Computed values

* bare bixbyite Y2O3(111), surface Y atom (bonded to 5 O, and to Cl of the adsorbate; 1.1 Å below the adsorbate-free surface's top heavy atom) beside reacted MoO2Cl2 (split into ClMoO2 (on O and Y) and Cl (on Y)), coverage 0.52 per nm²: r2SCAN+rVV10 (remark: other products may be lower) shortest Y–O bond length 2.16 angstrom, longest Y-O bond distance 2.49 angstrom, interatomic distance of the Y-Cl bond (substrate to adsorbate) 2.92 angstrom